Computed values

| Crystal | Symmetry | Method | E_form [eV/atom] | lab value |
|---|---|---|---|---|
| silver antimonide (Ag13Sb2) | P-1, #2 | r2SCAN | 0.0 | - |
| BaSr3Ag4 intermetallic | Pm, #6 | r2SCAN | -0.3 | - |
| silver zinc cobalt fluoride (AgZnCoF6) | Cc, #9 | r2SCAN+U | -2.1 | - |
| Ni5MnO4(BO3)2 | Pmc21 | r2SCAN+U | -1.8 | - |
| trizinc diphosphate | P-1, #2 | r2SCAN | -2.1 | Zn3(PO4)2 (phase not stated): formation enthalpy = -2892 kJ/mol, or -2.306 eV/atom (298 K) |
| VMn4Zn10 intermetallic | C2/m, #12 | r2SCAN | -0.1 | - |
| Na3YSc2Se6 | C2/m | r2SCAN | -1.9 | - |
| barium praseodymium copper oxide (BaPr2CuO5) | P4/mbm, #127 | r2SCAN+U | -2.9 | - |
| lithium scandium molybdenum oxide (LiScMo2O8) | P-3m1, #164 | r2SCAN | -2.5 | - |
| CsSmGeS4 | P212121 | r2SCAN+rVV10 | -1.5 | - |
| lanthanum palladium silver phosphide (La2Pd3AgP4) | P-4m2, #115 | r2SCAN | -1.0 | - |
| rubidium lithium iridium fluoride (Rb2LiIrF6) | Fm-3m, #225 | r2SCAN | -2.6 | - |
| Sc8Ge3SbTe4 | R-3m | r2SCAN | -1.2 | - |
| ErPdTl intermetallic | P-62m, #189 | r2SCAN | -0.7 | - |
| Ba2Zr6BBr17 | I4/m | r2SCAN+rVV10 | -1.8 | - |
| RbWSbO6 | Ima2, #46 | r2SCAN | -2.1 | - |